| Crystal | Symmetry | Method | Remark | Energy of mixing from Au2HgSiSSe3 and Au2HgSiSTe3 in the Cm structure [meV/atom] |
|---|---|---|---|---|
| Au₂HgSiSTe₂Se | #8 | DFT (LDA) | doubtful: it includes the strain energy of another functional's geometry | 9.734 |